Simulation summary

When Ta₂OTe₄Br₁₀ [P1̄] is calculated with r2SCAN+D4, the bromine-79 nuclear quadrupole resonance (NQR) frequency is 78.2 MHz.